Within r2SCAN meta-GGA, SrPtCu in Imma is found to have a distance between nearest copper atoms of 2.65 Å, a minimum Pt–Cu interatomic distance of 2.72 Å and a minimum Sr–Cu interatomic distance of 3.15 Å.
Within r2SCAN meta-GGA, SrRhH5 in Pbcm is found to have a minimum Rh–H interatomic distance of 1.59 Å and a minimum Sr–H interatomic distance of 2.46 Å.
V3Mo2Cr2 in C2/m was studied in r2SCAN meta-GGA, where its minimum Mo–Cr interatomic distance equals 2.58 Å, its minimum V–Mo interatomic distance equals 2.59 Å and its distance between nearest vanadium atoms equals 2.60 Å.
Within r2SCAN meta-GGA, AgBa3Sb2O9 in P-3m1, no. 164 is found to have a minimum Sb–O interatomic distance of 1.95 Å, a minimum Ag–O interatomic distance of 2.23 Å and a minimum Ba–O interatomic distance of 2.89 Å.
Ga4InAg3Ba2 in P-4m2, no. 115 was studied in r2SCAN meta-GGA, where its minimum Ag–Ga interatomic distance equals 2.69 Å, its minimum In–Ga interatomic distance equals 2.78 Å and its minimum Ba–Ga interatomic distance equals 3.52 Å.
C8H13NO5S in Cmc21, no. 36 was studied in r2SCAN+rVV10, where its minimum H–N interatomic distance equals 1.02 Å, its minimum C–H interatomic distance equals 1.09 Å, its minimum C–O interatomic distance equals 1.21 Å and its minimum O–S interatomic distance equals 1.50 Å.
lead telluride (PbTe) in P63/mmc, no. 194 was studied in r2SCAN+rVV10, where its minimum Pb–Te interatomic distance equals 3.27 Å.
Within r2SCAN+rVV10, Pb3Ga2I8 in C2/m is found to have a minimum Pb–I interatomic distance of 3.13 Å and a minimum Ga–I interatomic distance of 3.21 Å.
Within r2SCAN meta-GGA, Y4AuGa12 in Im-3m is found to have a minimum Au–Ga interatomic distance of 2.64 Å, a distance between nearest gallium atoms of 2.73 Å and a minimum Y–Ga interatomic distance of 3.05 Å.
Within r2SCAN meta-GGA, Zn7AuCu5 in Imm2, no. 44 is found to have a minimum Cu–Zn interatomic distance of 2.43 Å, a distance between nearest copper atoms of 2.45 Å and a minimum Au–Zn interatomic distance of 2.81 Å.
NiTiAs2 in Pnma, no. 62 was studied in r2SCAN meta-GGA, where its minimum Ni–As interatomic distance equals 2.37 Å and its minimum Ti–As interatomic distance equals 2.57 Å.
NiCoCm2O6 in R-3 was studied in r2SCAN+U, where its minimum Co–O interatomic distance equals 1.90 Å, its minimum Ni–O interatomic distance equals 2.01 Å and its shortest Cm–O bond length equals 2.32 Å.
Within r2SCAN meta-GGA, Ca3MgZn8 in R3m is found to have a distance between nearest zinc atoms of 2.69 Å, a minimum Mg–Zn interatomic distance of 3.10 Å and a minimum Ca–Zn interatomic distance of 3.13 Å.
Sc4IrCu3 in R-3m was studied in r2SCAN meta-GGA, where its minimum Sc–Cu interatomic distance equals 2.77 Å and its minimum Sc–Ir interatomic distance equals 2.77 Å.
ErDySm2N4 in P2/m, no. 10 was studied in r2SCAN meta-GGA, where its minimum Er–N interatomic distance equals 2.44 Å, its minimum Dy–N interatomic distance equals 2.45 Å and its minimum Sm–N interatomic distance equals 2.50 Å.
Tl2SrCeS4 in P2/m was studied in r2SCAN+rVV10, where its minimum Ce–S interatomic distance equals 2.69 Å, its minimum Sr–S interatomic distance equals 2.95 Å and its minimum Tl–S interatomic distance equals 3.14 Å.
Within r2SCAN+rVV10, Pd3Ag3Te8 in R-3m, no. 166 is found to have a minimum Pd–Te interatomic distance of 2.70 Å and a minimum Ag–Te interatomic distance of 2.72 Å.
elpasolite BiKCs2F6 was studied in r2SCAN meta-GGA, where its minimum Bi–F interatomic distance equals 2.26 Å, its minimum K–F interatomic distance equals 2.54 Å and its minimum Cs–F interatomic distance equals 3.39 Å.
Cs2Zn3RhF12 in R-3m was studied in r2SCAN meta-GGA, where its minimum Rh–F interatomic distance equals 1.93 Å, its minimum Zn–F interatomic distance equals 1.96 Å and its minimum Cs–F interatomic distance equals 3.07 Å.
Within r2SCAN+rVV10, In4BiTe2 in C2/m is found to have a distance between nearest indium atoms of 2.81 Å, a minimum In–Te interatomic distance of 2.90 Å and a minimum In–Bi interatomic distance of 3.00 Å.
NpIn2Br6 in P21/c, no. 14 was studied in r2SCAN+U, where its minimum Np–Br interatomic distance equals 2.76 Å and its minimum In–Br interatomic distance equals 3.29 Å.
InCdKCl4 in P21/m, no. 11 was studied in r2SCAN+rVV10, where its minimum Cd–Cl interatomic distance equals 2.44 Å, its minimum In–Cl interatomic distance equals 3.05 Å and its minimum K–Cl interatomic distance equals 3.14 Å.
Y4SbAsTe2 in P2/m was studied in r2SCAN+rVV10, where its minimum Y–As interatomic distance equals 2.89 Å, its minimum Y–Sb interatomic distance equals 3.00 Å and its minimum Y–Te interatomic distance equals 3.08 Å.
Au2Pd3V in Cmmm, no. 65 was studied in r2SCAN meta-GGA, where its minimum V–Pd interatomic distance equals 2.67 Å, its minimum Pd–Au interatomic distance equals 2.72 Å and its distance between nearest gold atoms equals 2.81 Å.
Within r2SCAN+U+rVV10, CuIBr in P21/c, no. 14 is found to have a minimum Cu–Br interatomic distance of 2.43 Å and a minimum Cu–I interatomic distance of 2.53 Å.
Zn4CuBa in C2/m, no. 12 was studied in r2SCAN meta-GGA, where its minimum Cu–Zn interatomic distance equals 2.43 Å, its distance between nearest zinc atoms equals 2.48 Å and its minimum Ba–Zn interatomic distance equals 3.29 Å.
Within r2SCAN+rVV10, HoLiNa2Cl6 in R3, no. 146 is found to have a minimum Li–Cl interatomic distance of 2.52 Å, a minimum Ho–Cl interatomic distance of 2.60 Å and a minimum Na–Cl interatomic distance of 2.72 Å.
MnLaCsCl6 in P312, no. 149 was studied in r2SCAN+U+rVV10, where its minimum Mn–Cl interatomic distance equals 2.55 Å, its minimum La–Cl interatomic distance equals 2.79 Å and its minimum Cs–Cl interatomic distance equals 3.43 Å.
PaBr2Cl2 in Cmmm was studied in r2SCAN+rVV10, where its minimum Pa–Cl interatomic distance equals 2.54 Å and its minimum Pa–Br interatomic distance equals 2.88 Å.
Pt3PdBa2 in R-3m, no. 166 was studied in r2SCAN meta-GGA, where its distance between nearest platinum atoms equals 2.81 Å, its minimum Pd–Pt interatomic distance equals 2.85 Å and its minimum Ba–Pd interatomic distance equals 3.30 Å.
Within r2SCAN meta-GGA, AlLa3 in Pm-3m, no. 221 is found to have a minimum La–Al interatomic distance of 3.53 Å and a distance between nearest lanthanum atoms of 3.53 Å.
Fe3C in P6322 was studied in r2SCAN meta-GGA, where its minimum Fe–C interatomic distance equals 1.93 Å.